DFT results

| compound | case | method | remark | In 3d BE shift vs. mean In BE of the defect-free film [eV] |
|---|---|---|---|---|
| amorphous InGaZnO4 quenched at 270 K/ps | In atom (with a share of the trapped electrons; neighbours O at 2.06, 2.15 and 2.63 Å; nearest metal In at 2.83 Å; 3.51 Å from the defect) at an O vacancy holding one H (charge -1; as H on metal; the missing O was bonded to 2 In, 1 Ga and 1 Zn; nearest metals Ga at 1.8 Å, Zn at 1.9 Å, In at 2.3 Å, In at 3.5 Å and In at 3.6 Å) | r2SCAN ΔSCF | not checked against measurements; a learned potential made the glass; metals trap two of the electrons, and in HSE06 such forms are almost never as stable as charge +1; includes a lasting rearrangement of the glass; without the cell's charged background, about 0.2 eV higher per unit of positive charge | 0.03 |